Computed values

* Na2S2SeSn (Cc): DFT-HSE06 calculated minimum direct band gap 2.51 eV